First-principles data

MoTi (space group Pm-3m)
functional: GGA-PBE
energy of formation: 0.0 eV/atom